First-principles data

cubic V3Si in Fm-3m by DFT-r2SCAN => formation energy -0.38 eV/atom; vs lab value: V3Si (Pm-3n): formation enthalpy -36 kcal/mol (298 K)
rhombohedral InI3 in R-3 by HSEsol => formation energy -0.59 eV/atom; vs lab value: InI3 (P21/c): formation enthalpy -238 kJ/mol (298 K)
rhombohedral CuNi2Li6N3 in R-3 by DFT-PBEsol => formation energy -0.36 eV/atom
monoclinic MoZnO3 in C2/c by r²SCAN+U => formation energy -1.83 eV/atom
hexagonal ZnO in P6_222 by DFT-r2SCAN => formation energy -1.50 eV/atom; vs lab value: ZnO (wurtzite, P63mc): formation enthalpy -83.2 kcal/mol, or -1.8 eV/atom
triclinic Pd2NiO5 in P-1 by r²SCAN+U => formation energy -0.72 eV/atom
monoclinic RuLaF7 in P2_1/c by r²SCAN+rVV10 => formation energy -3.07 eV/atom
monoclinic MoThHgSe6 in Pc by r²SCAN+rVV10 => formation energy -0.88 eV/atom
Li2NiAlCrO5 in R3m by r²SCAN+U => formation energy -2.36 eV/atom
hexagonal V2Ta2TiC4As in P6_3/mmc by DFT-r2SCAN => formation energy -0.76 eV/atom
orthorhombic Y2O3 in Fddd by DFT-r2SCAN => formation energy -3.67 eV/atom; vs lab value: Y2O3 (Ia-3): formation enthalpy -1905.3 kJ/mol (298 K)
monoclinic CrP2N5 in P2_1/c by HSE06+D3 => formation energy -0.51 eV/atom
Fe2Ni2Ir in P63/mmc by DFT-r2SCAN => formation energy 0.04 eV/atom
Cu2Mo2S5 in P-1 by r²SCAN+rVV10 => formation energy -0.70 eV/atom
tetragonal Al3Fe2 in I4/mmm by DFT-r2SCAN => formation energy -0.20 eV/atom
triclinic WSnO5 in P-1 by r²SCAN+rVV10 => formation energy -2.15 eV/atom
monoclinic Mn2Y2Te5 in Cm by r²SCAN+rVV10 => formation energy -1.16 eV/atom
monoclinic CuIrSi2 in P2_1 by DFT-r2SCAN => formation energy -0.24 eV/atom
trigonal Mo2Sc4C3O3 in P-3m1 by DFT-r2SCAN => formation energy -1.77 eV/atom
monoclinic MgB8H6 in C2/m by DFT-r2SCAN => formation energy -0.22 eV/atom
rhombohedral Ti4YN5 in R-3m by DFT-r2SCAN => formation energy -1.86 eV/atom
monoclinic Ca5P8 in C2/m by DFT-r2SCAN => formation energy -1.08 eV/atom
triclinic In2CoCuSe5 in P1 by r²SCAN+rVV10 => formation energy -0.49 eV/atom
cubic Mn4Nb3ZrSb4 in P-43m by DFT-PBEsol => formation energy -0.14 eV/atom
orthorhombic Bi3Pd3Y in Pmm2 by r²SCAN+rVV10 => formation energy -0.49 eV/atom
monoclinic AlBiTe2 in P2_1/m, no spin by r²SCAN+rVV10 => formation energy -0.28 eV/atom
triclinic SnFeMnSe3 in P-1 by r²SCAN+rVV10 => formation energy -0.52 eV/atom
monoclinic Cu2TaSrAs3 in P2_1/c by DFT-r2SCAN => formation energy -0.57 eV/atom
orthorhombic PNSe in Cmc2_1, no spin by r²SCAN+rVV10 => formation energy -0.19 eV/atom
orthorhombic NbScF7 in Imma by r²SCAN+rVV10 => formation energy -3.67 eV/atom
orthorhombic Y2Ge3N4 in Pma2 by DFT-r2SCAN => formation energy -0.79 eV/atom
rhombohedral PtSr3Te4 in R-3m by DFT-r2SCAN => formation energy -1.35 eV/atom